Relaxed structures from a DFT study of Cd on Ag's site at the coherent twin boundary on (111) in Ag (Fm-3m)

They can include metastable forms, forms that only their symmetry keeps from distorting, and reference structures, such as a clean host or a free molecule. Many lattices were held, and may come from another functional. Learned potentials proposed many of the starting structures, and made any amorphous part.

A periodic cell with the fault and a point defect at one site (167 Ag and 1 Cd atoms), relaxed in r2SCAN:
168
Lattice="8.7106 -5.0291 0 0 10.0582 0 0 0 33.2291" pbc="T T T"
Ag 5.804 -3.351 2.346
Ag 1.452 -0.838 2.346
Ag 4.354 -0.837 2.349
Ag 7.258 -0.84 2.349
Ag 0 1.676 2.346
Ag 2.906 1.678 2.346
Ag 5.809 1.677 2.349
Ag 1.452 4.189 2.349
Ag 4.356 4.192 2.349
Ag 7.259 4.191 2.346
Ag 0 6.702 2.346
Ag 2.902 6.706 2.349
Ag 7.251 -4.186 4.71
Ag 2.903 -1.676 4.721
Ag 5.804 -1.675 4.721
Ag 1.46 0.843 4.71
Ag 4.359 0.84 4.721
Ag 7.259 0.835 4.721
Ag 0 3.353 4.721
Ag 2.907 3.355 4.721
Ag 5.807 3.353 4.721
Ag 1.452 5.864 4.721
Ag 4.352 5.869 4.721
Ag 0 8.372 4.71
Ag 4.355 -2.514 7.103
Ag 7.25 -2.502 7.103
Cd 0 0 7.103
Ag 2.919 0.002 7.103
Ag 5.807 0 7.103
Ag 1.461 2.527 7.103
Ag 4.356 2.515 7.103
Ag 7.253 2.501 7.103
Ag 0 5.028 7.103
Ag 2.904 5.029 7.103
Ag 5.792 5.031 7.103
Ag 1.458 7.53 7.103
Ag 7.251 -4.186 9.495
Ag 2.903 -1.676 9.484
Ag 5.804 -1.675 9.484
Ag 1.46 0.843 9.495
Ag 4.359 0.84 9.484
Ag 7.259 0.835 9.484
Ag 0 3.353 9.484
Ag 2.907 3.355 9.484
Ag 5.807 3.353 9.484
Ag 1.452 5.864 9.484
Ag 4.352 5.869 9.484
Ag 0 8.372 9.495
Ag 5.804 -3.351 11.859
Ag 1.452 -0.838 11.859
Ag 4.354 -0.837 11.856
Ag 7.258 -0.84 11.856
Ag 0 1.676 11.859
Ag 2.906 1.678 11.859
Ag 5.809 1.677 11.856
Ag 1.452 4.189 11.856
Ag 4.356 4.192 11.856
Ag 7.259 4.191 11.859
Ag 0 6.702 11.859
Ag 2.902 6.706 11.856
Ag 4.354 -2.514 14.228
Ag 7.259 -2.515 14.229
Ag 0 0 14.231
Ag 2.904 0 14.229
Ag 5.807 0 14.227
Ag 1.452 2.514 14.229
Ag 4.356 2.515 14.228
Ag 7.259 2.514 14.229
Ag 0 5.028 14.228
Ag 2.904 5.029 14.227
Ag 5.807 5.029 14.229
Ag 1.451 7.543 14.229
Ag 7.259 -4.191 16.6
Ag 2.903 -1.676 16.599
Ag 5.807 -1.676 16.599
Ag 1.452 0.838 16.6
Ag 4.355 0.838 16.599
Ag 7.259 0.838 16.599
Ag 0 3.353 16.599
Ag 2.904 3.353 16.599
Ag 5.807 3.353 16.599
Ag 1.452 5.867 16.599
Ag 4.355 5.867 16.599
Ag 0 8.381 16.6
Ag 5.807 -3.353 18.971
Ag 1.452 -0.838 18.971
Ag 4.355 -0.838 18.971
Ag 7.259 -0.838 18.971
Ag 0 1.677 18.971
Ag 2.904 1.676 18.971
Ag 5.807 1.676 18.971
Ag 1.452 4.191 18.971
Ag 4.355 4.191 18.971
Ag 7.259 4.191 18.971
Ag 0 6.705 18.971
Ag 2.903 6.705 18.971
Ag 4.355 -2.514 21.342
Ag 7.259 -2.514 21.342
Ag 0 0 21.342
Ag 2.904 0 21.342
Ag 5.807 0 21.342
Ag 1.452 2.515 21.342
Ag 4.355 2.515 21.342
Ag 7.259 2.514 21.342
Ag 0 5.029 21.342
Ag 2.904 5.029 21.342
Ag 5.807 5.029 21.342
Ag 1.452 7.544 21.342
Ag 7.258 -4.191 23.717
Ag 2.903 -1.676 23.717
Ag 5.807 -1.676 23.717
Ag 1.452 0.838 23.717
Ag 4.355 0.838 23.717
Ag 7.259 0.838 23.717
Ag 0 3.352 23.717
Ag 2.903 3.353 23.717
Ag 5.807 3.353 23.717
Ag 1.452 5.867 23.717
Ag 4.355 5.867 23.717
Ag 0 8.381 23.717
Ag 4.355 -2.514 26.092
Ag 7.259 -2.514 26.092
Ag 0 0 26.092
Ag 2.904 0 26.092
Ag 5.807 0 26.092
Ag 1.452 2.515 26.092
Ag 4.355 2.515 26.092
Ag 7.259 2.514 26.092
Ag 0 5.029 26.092
Ag 2.904 5.029 26.092
Ag 5.807 5.029 26.092
Ag 1.452 7.544 26.092
Ag 5.807 -3.353 28.463
Ag 1.452 -0.838 28.463
Ag 4.355 -0.838 28.463
Ag 7.259 -0.838 28.463
Ag 0 1.677 28.463
Ag 2.904 1.676 28.463
Ag 5.807 1.676 28.463
Ag 1.452 4.191 28.463
Ag 4.355 4.191 28.463
Ag 7.259 4.191 28.463
Ag 0 6.705 28.463
Ag 2.903 6.705 28.463
Ag 7.259 -4.191 30.834
Ag 2.903 -1.676 30.835
Ag 5.807 -1.676 30.835
Ag 1.452 0.838 30.834
Ag 4.355 0.838 30.835
Ag 7.259 0.838 30.835
Ag 0 3.353 30.835
Ag 2.904 3.353 30.835
Ag 5.807 3.353 30.835
Ag 1.452 5.867 30.835
Ag 4.355 5.867 30.835
Ag 0 8.381 30.834
Ag 4.354 -2.514 33.206
Ag 7.259 -2.515 33.205
Ag 0 0 33.203
Ag 2.904 0 33.205
Ag 5.807 0 33.207
Ag 1.452 2.514 33.205
Ag 4.356 2.515 33.206
Ag 7.259 2.514 33.205
Ag 0 5.028 33.206
Ag 2.904 5.029 33.207
Ag 5.807 5.029 33.205
Ag 1.451 7.543 33.205

A periodic cell with the fault and a point defect at one site (167 Ag and 1 Cd atoms), relaxed in r2SCAN:
168
Lattice="8.7106 -5.0291 0 0 10.0582 0 0 0 33.2291" pbc="T T T"
Ag 5.804 -3.35 2.349
Ag 8.703 -3.348 2.337
Ag 4.354 -0.838 2.349
Ag 7.255 -0.837 2.349
Ag 2.911 1.681 2.337
Ag 5.81 1.679 2.349
Ag 1.452 4.19 2.349
Ag 4.359 4.192 2.349
Ag 7.26 4.192 2.349
Ag 0 6.701 2.349
Ag 2.903 6.701 2.349
Ag 1.452 9.211 2.337
Ag 5.807 -1.676 4.726
Ag 8.703 -1.664 4.726
Cd 1.452 0.838 4.727
Ag 4.37 0.838 4.726
Ag 7.259 0.838 4.726
Ag 8.703 3.34 4.726
Ag 2.911 3.365 4.726
Ag 5.807 3.353 4.726
Ag 1.452 5.867 4.726
Ag 4.355 5.867 4.726
Ag 7.244 5.867 4.726
Ag 2.911 8.369 4.726
Ag 4.358 -2.516 7.108
Ag 7.26 -2.515 7.109
Ag 2.912 -0.005 7.12
Ag 5.81 -0.002 7.108
Ag 1.452 2.524 7.12
Ag 4.355 2.514 7.109
Ag 7.256 2.513 7.108
Ag 0 5.033 7.108
Ag 2.903 5.033 7.108
Ag 5.804 5.027 7.108
Ag 8.703 5.024 7.12
Ag 1.452 7.544 7.109
Ag 7.257 -4.19 9.487
Ag 5.806 -1.676 9.485
Ag 8.709 -1.676 9.487
Ag 1.452 0.838 9.488
Ag 4.357 0.839 9.487
Ag 7.259 0.838 9.485
Ag 2.905 3.353 9.487
Ag 5.808 3.353 9.485
Ag 1.452 5.866 9.485
Ag 4.355 5.867 9.485
Ag 0 8.38 9.487
Ag 2.903 8.38 9.487
Ag 5.807 -3.352 11.857
Ag 1.452 -0.839 11.858
Ag 4.355 -0.838 11.857
Ag 7.258 -0.838 11.857
Ag 0 1.677 11.858
Ag 2.904 1.677 11.858
Ag 5.808 1.677 11.857
Ag 1.452 4.19 11.857
Ag 4.356 4.191 11.857
Ag 7.26 4.191 11.857
Ag 0 6.705 11.857
Ag 2.903 6.705 11.857
Ag 4.355 -2.515 14.227
Ag 7.259 -2.514 14.228
Ag 0 0 14.229
Ag 2.904 0 14.229
Ag 5.807 0 14.227
Ag 1.452 2.515 14.229
Ag 4.355 2.515 14.228
Ag 7.259 2.515 14.227
Ag 0 5.029 14.227
Ag 2.904 5.029 14.227
Ag 5.807 5.029 14.227
Ag 1.452 7.543 14.228
Ag 7.259 -4.191 16.599
Ag 2.904 -1.677 16.599
Ag 5.807 -1.676 16.599
Ag 1.452 0.838 16.599
Ag 4.356 0.838 16.599
Ag 7.259 0.838 16.598
Ag 0 3.353 16.599
Ag 2.904 3.353 16.599
Ag 5.807 3.353 16.599
Ag 1.452 5.867 16.599
Ag 4.355 5.867 16.598
Ag 0 8.382 16.599
Ag 5.807 -3.353 18.97
Ag 1.452 -0.838 18.97
Ag 4.355 -0.838 18.97
Ag 7.259 -0.838 18.97
Ag 0 1.676 18.97
Ag 2.904 1.676 18.97
Ag 5.807 1.676 18.97
Ag 1.452 4.191 18.97
Ag 4.355 4.191 18.97
Ag 7.259 4.191 18.97
Ag 0 6.705 18.97
Ag 2.904 6.705 18.97
Ag 4.355 -2.515 21.341
Ag 7.259 -2.515 21.341
Ag 0 0 21.341
Ag 2.904 0 21.341
Ag 5.807 0 21.341
Ag 1.452 2.515 21.341
Ag 4.355 2.515 21.341
Ag 7.259 2.515 21.341
Ag 0 5.029 21.341
Ag 2.904 5.029 21.341
Ag 5.807 5.029 21.341
Ag 1.452 7.544 21.341
Ag 7.259 -4.191 23.716
Ag 2.903 -1.677 23.716
Ag 5.807 -1.676 23.716
Ag 1.452 0.838 23.715
Ag 4.355 0.838 23.716
Ag 7.259 0.838 23.716
Ag 0 3.353 23.716
Ag 2.904 3.353 23.716
Ag 5.807 3.353 23.716
Ag 1.452 5.867 23.716
Ag 4.355 5.867 23.716
Ag 0 8.382 23.716
Ag 4.355 -2.515 26.09
Ag 7.258 -2.514 26.09
Ag 0 0 26.089
Ag 2.904 0 26.089
Ag 5.807 0 26.09
Ag 1.452 2.515 26.089
Ag 4.356 2.515 26.09
Ag 7.259 2.514 26.09
Ag 0 5.029 26.09
Ag 2.904 5.029 26.09
Ag 5.807 5.029 26.09
Ag 1.452 7.543 26.09
Ag 5.807 -3.352 28.462
Ag 1.452 -0.839 28.46
Ag 4.355 -0.838 28.461
Ag 7.258 -0.838 28.462
Ag 0 1.677 28.46
Ag 2.904 1.677 28.46
Ag 5.807 1.677 28.462
Ag 1.452 4.191 28.461
Ag 4.356 4.191 28.462
Ag 7.259 4.191 28.461
Ag 0 6.705 28.462
Ag 2.904 6.705 28.462
Ag 7.259 -4.19 30.832
Ag 2.903 -1.677 30.832
Ag 5.806 -1.675 30.833
Ag 1.452 0.838 30.829
Ag 4.356 0.839 30.832
Ag 7.259 0.838 30.835
Ag -0.001 3.353 30.832
Ag 2.904 3.353 30.832
Ag 5.809 3.354 30.833
Ag 1.452 5.866 30.833
Ag 4.355 5.867 30.835
Ag 0 8.381 30.832
Ag 4.353 -2.514 33.205
Ag 7.255 -2.513 33.201
Ag 0.001 0 33.2
Ag 2.903 0 33.2
Ag 5.805 0.002 33.205
Ag 1.452 2.514 33.2
Ag 4.359 2.517 33.201
Ag 7.261 2.515 33.205
Ag -0.001 5.027 33.205
Ag 2.904 5.027 33.205
Ag 5.809 5.031 33.205
Ag 1.452 7.54 33.201

A periodic cell with the fault and a point defect at one site (167 Ag and 1 Cd atoms), relaxed in r2SCAN:
168
Lattice="8.7106 -5.0291 0 0 10.0582 0 0 0 33.2291" pbc="T T T"
Ag 5.807 -3.353 2.355
Ag 8.697 -3.353 2.354
Ag 4.362 -0.85 2.354
Ag 7.259 -0.838 2.355
Cd 2.904 1.676 2.354
Ag 5.821 1.677 2.354
Ag 1.445 4.203 2.354
Ag 4.362 4.203 2.354
Ag 7.259 4.191 2.355
Ag 0 6.705 2.355
Ag 2.904 6.705 2.355
Ag 1.445 9.208 2.354
Ag 2.904 -1.675 4.731
Ag 5.81 -1.678 4.73
Ag 1.444 0.834 4.742
Ag 4.363 0.834 4.742
Ag 7.262 0.836 4.73
Ag 0.001 3.352 4.731
Ag 2.904 3.361 4.742
Ag 5.806 3.352 4.731
Ag 8.707 3.351 4.73
Ag 1.452 5.871 4.73
Ag 4.355 5.871 4.73
Ag 7.256 5.865 4.73
Ag 4.356 -2.513 7.106
Ag 7.26 -2.516 7.106
Ag 2.904 0 7.111
Ag 5.81 -0.002 7.11
Ag 1.452 2.514 7.111
Ag 4.355 2.514 7.111
Ag 7.258 2.513 7.106
Ag 0.002 5.029 7.106
Ag 2.904 5.032 7.11
Ag 5.805 5.029 7.106
Ag 8.708 5.027 7.11
Ag 1.451 7.545 7.106
Ag 7.258 -4.191 9.481
Ag 2.904 -1.677 9.481
Ag 5.807 -1.677 9.481
Ag 1.451 0.838 9.483
Ag 4.356 0.838 9.483
Ag 7.26 0.838 9.481
Ag 0 3.353 9.481
Ag 2.904 3.353 9.483
Ag 5.808 3.353 9.481
Ag 1.451 5.868 9.481
Ag 4.356 5.868 9.481
Ag 0 8.381 9.481
Ag 5.807 -3.353 11.852
Ag 1.452 -0.838 11.852
Ag 4.355 -0.838 11.852
Ag 7.258 -0.838 11.852
Ag 0 1.677 11.852
Ag 2.904 1.676 11.853
Ag 5.807 1.677 11.852
Ag 1.451 4.191 11.852
Ag 4.356 4.191 11.852
Ag 7.259 4.191 11.852
Ag 0 6.705 11.852
Ag 2.904 6.705 11.852
Ag 4.355 -2.515 14.223
Ag 7.259 -2.514 14.223
Ag 0 0 14.223
Ag 2.904 0 14.224
Ag 5.807 0 14.223
Ag 1.452 2.515 14.224
Ag 4.355 2.515 14.224
Ag 7.259 2.515 14.223
Ag 0 5.029 14.223
Ag 2.904 5.029 14.223
Ag 5.807 5.029 14.223
Ag 1.452 7.543 14.223
Ag 7.259 -4.191 16.595
Ag 2.904 -1.677 16.595
Ag 5.807 -1.676 16.595
Ag 1.452 0.838 16.596
Ag 4.355 0.838 16.596
Ag 7.259 0.838 16.595
Ag 0 3.353 16.595
Ag 2.904 3.353 16.596
Ag 5.807 3.353 16.595
Ag 1.452 5.867 16.595
Ag 4.355 5.867 16.595
Ag 0 8.382 16.595
Ag 5.807 -3.353 18.968
Ag 1.452 -0.839 18.968
Ag 4.355 -0.839 18.968
Ag 7.259 -0.838 18.968
Ag 0 1.677 18.968
Ag 2.904 1.676 18.968
Ag 5.807 1.677 18.968
Ag 1.451 4.191 18.968
Ag 4.356 4.191 18.968
Ag 7.259 4.191 18.968
Ag 0 6.705 18.968
Ag 2.904 6.705 18.968
Ag 4.355 -2.515 21.34
Ag 7.259 -2.515 21.34
Ag 0 0 21.34
Ag 2.904 0 21.34
Ag 5.807 0 21.34
Ag 1.451 2.515 21.34
Ag 4.356 2.515 21.34
Ag 7.259 2.515 21.34
Ag 0 5.029 21.34
Ag 2.904 5.029 21.34
Ag 5.807 5.029 21.34
Ag 1.452 7.544 21.34
Ag 7.259 -4.191 23.717
Ag 2.904 -1.677 23.717
Ag 5.807 -1.677 23.717
Ag 1.452 0.838 23.716
Ag 4.355 0.838 23.716
Ag 7.259 0.839 23.717
Ag -0.001 3.353 23.717
Ag 2.904 3.353 23.716
Ag 5.808 3.353 23.717
Ag 1.451 5.867 23.717
Ag 4.356 5.867 23.717
Ag 0 8.382 23.717
Ag 4.355 -2.515 26.093
Ag 7.258 -2.514 26.093
Ag 0 0 26.092
Ag 2.904 -0.001 26.09
Ag 5.807 0 26.092
Ag 1.451 2.515 26.09
Ag 4.356 2.515 26.09
Ag 7.259 2.515 26.093
Ag -0.001 5.029 26.093
Ag 2.904 5.029 26.092
Ag 5.808 5.029 26.093
Ag 1.452 7.543 26.093
Ag 5.807 -3.353 28.466
Ag 1.452 -0.839 28.463
Ag 4.355 -0.839 28.463
Ag 7.257 -0.837 28.465
Ag 0 1.677 28.463
Ag 2.904 1.676 28.458
Ag 5.807 1.677 28.463
Ag 1.451 4.191 28.463
Ag 4.356 4.191 28.463
Ag 7.261 4.192 28.465
Ag 0 6.705 28.466
Ag 2.904 6.703 28.465
Ag 7.261 -4.189 30.836
Ag 5.805 -1.676 30.836
Ag 8.707 -1.674 30.832
Ag 1.452 0.839 30.83
Ag 4.355 0.839 30.83
Ag 7.257 0.84 30.836
Ag 2.904 3.352 30.83
Ag 5.811 3.355 30.832
Ag 1.451 5.865 30.836
Ag 4.356 5.865 30.836
Ag 0.003 8.382 30.836
Ag 2.904 8.378 30.832
Ag 7.256 -2.512 33.208
Ag 0.001 0.001 33.207
Ag 2.904 -0.009 33.195
Ag 5.806 0.001 33.207
Ag 8.707 0.002 33.208
Ag 1.444 2.519 33.195
Ag 4.363 2.519 33.195
Ag 7.262 2.517 33.208
Ag 2.904 5.027 33.207
Ag 5.811 5.031 33.208
Ag 1.452 7.54 33.208
Ag 4.355 7.54 33.208

A periodic cell with the fault and a point defect at one site (167 Ag and 1 Cd atoms), relaxed in r2SCAN:
168
Lattice="8.7106 -5.0291 0 0 10.0582 0 0 0 33.2291" pbc="T T T"
Ag 5.808 -3.353 2.36
Ag 1.459 -0.843 2.371
Ag 4.358 -0.84 2.359
Ag 7.259 -0.835 2.359
Ag 0 1.685 2.371
Ag 2.903 1.676 2.36
Ag 5.804 1.675 2.359
Ag 1.451 4.194 2.359
Ag 4.353 4.189 2.359
Ag 7.251 4.187 2.371
Ag 0 6.706 2.36
Ag 2.907 6.704 2.359
Ag 7.259 -4.191 4.736
Ag 2.907 -1.678 4.735
Ag 5.809 -1.677 4.732
Ag 1.451 0.838 4.736
Ag 4.354 0.837 4.732
Ag 7.258 0.84 4.732
Ag 0 3.356 4.735
Ag 2.901 3.352 4.732
Ag 5.804 3.351 4.735
Ag 1.453 5.869 4.732
Ag 4.357 5.866 4.732
Ag 0 8.382 4.736
Ag 4.356 -2.515 7.108
Ag 7.259 -2.514 7.109
Ag 0 0 7.112
Ag 2.904 0 7.109
Ag 5.807 0 7.107
Ag 1.452 2.515 7.109
Ag 4.354 2.514 7.108
Ag 7.258 2.515 7.109
Ag 0 5.03 7.108
Ag 2.904 5.029 7.107
Ag 5.807 5.029 7.109
Ag 1.452 7.544 7.109
Ag 7.258 -4.191 9.484
Ag 2.904 -1.676 9.483
Ag 5.807 -1.676 9.482
Ag 1.452 0.838 9.484
Ag 4.356 0.838 9.482
Ag 7.259 0.838 9.482
Ag 0 3.353 9.483
Ag 2.904 3.353 9.482
Ag 5.807 3.353 9.483
Ag 1.452 5.867 9.482
Ag 4.355 5.867 9.482
Ag 0 8.381 9.484
Ag 5.807 -3.353 11.854
Ag 1.452 -0.838 11.854
Ag 4.355 -0.838 11.853
Ag 7.259 -0.838 11.853
Ag 0 1.677 11.854
Ag 2.904 1.677 11.854
Ag 5.807 1.676 11.853
Ag 1.452 4.191 11.853
Ag 4.355 4.191 11.853
Ag 7.259 4.191 11.854
Ag 0 6.705 11.854
Ag 2.903 6.705 11.853
Ag 4.355 -2.514 14.224
Ag 7.259 -2.515 14.224
Ag 0 0 14.225
Ag 2.904 0 14.224
Ag 5.807 0 14.225
Ag 1.452 2.515 14.224
Ag 4.355 2.515 14.224
Ag 7.259 2.514 14.224
Ag 0 5.029 14.224
Ag 2.904 5.029 14.225
Ag 5.807 5.029 14.224
Ag 1.452 7.544 14.224
Ag 7.259 -4.191 16.595
Ag 2.903 -1.676 16.595
Ag 5.807 -1.676 16.595
Ag 1.452 0.838 16.595
Ag 4.355 0.838 16.595
Ag 7.259 0.838 16.595
Ag 0 3.353 16.595
Ag 2.903 3.353 16.595
Ag 5.807 3.353 16.595
Ag 1.452 5.867 16.595
Ag 4.355 5.867 16.595
Ag 0 8.381 16.595
Ag 5.807 -3.353 18.967
Ag 1.452 -0.838 18.967
Ag 4.355 -0.838 18.967
Ag 7.259 -0.838 18.967
Ag 0 1.677 18.967
Ag 2.904 1.676 18.967
Ag 5.807 1.676 18.967
Ag 1.452 4.191 18.967
Ag 4.355 4.191 18.967
Ag 7.259 4.191 18.967
Ag 0 6.705 18.967
Ag 2.903 6.705 18.967
Ag 4.355 -2.515 21.338
Ag 7.259 -2.514 21.337
Ag 0 0 21.337
Ag 2.904 0 21.337
Ag 5.807 0 21.338
Ag 1.452 2.515 21.337
Ag 4.355 2.514 21.338
Ag 7.259 2.514 21.337
Ag 0 5.029 21.338
Ag 2.904 5.029 21.338
Ag 5.807 5.029 21.337
Ag 1.452 7.543 21.337
Ag 7.258 -4.191 23.712
Ag 2.903 -1.676 23.713
Ag 5.807 -1.676 23.714
Ag 1.452 0.838 23.712
Ag 4.356 0.838 23.714
Ag 7.259 0.838 23.714
Ag 0 3.353 23.713
Ag 2.904 3.353 23.714
Ag 5.807 3.353 23.713
Ag 1.452 5.867 23.714
Ag 4.355 5.867 23.714
Ag 0 8.381 23.712
Ag 4.354 -2.514 26.088
Ag 7.258 -2.515 26.087
Ag 0 0 26.085
Ag 2.904 0 26.087
Ag 5.807 0 26.089
Ag 1.452 2.515 26.087
Ag 4.357 2.515 26.088
Ag 7.259 2.514 26.087
Ag 0 5.028 26.088
Ag 2.904 5.029 26.089
Ag 5.807 5.03 26.087
Ag 1.451 7.543 26.087
Ag 5.804 -3.351 28.457
Ag 1.452 -0.838 28.456
Ag 4.354 -0.836 28.461
Ag 7.258 -0.84 28.461
Ag 0 1.676 28.456
Ag 2.907 1.678 28.457
Ag 5.809 1.677 28.461
Ag 1.453 4.189 28.461
Ag 4.357 4.193 28.461
Ag 7.259 4.191 28.456
Ag 0 6.702 28.457
Ag 2.901 6.706 28.461
Ag 7.251 -4.187 30.822
Ag 2.903 -1.676 30.833
Ag 5.804 -1.675 30.834
Ag 1.459 0.843 30.822
Ag 4.358 0.84 30.834
Ag 7.259 0.835 30.834
Ag 0 3.352 30.833
Ag 2.907 3.354 30.834
Ag 5.808 3.353 30.833
Ag 1.451 5.864 30.834
Ag 4.352 5.869 30.834
Ag 0 8.373 30.822
Ag 4.355 -2.515 33.211
Ag 7.252 -2.502 33.211
Cd 0 0 33.211
Ag 2.918 0 33.211
Ag 5.807 0 33.211
Ag 1.459 2.527 33.211
Ag 4.355 2.515 33.211
Ag 7.252 2.502 33.211
Ag 0 5.029 33.211
Ag 2.904 5.029 33.211
Ag 5.793 5.029 33.211
Ag 1.459 7.531 33.211
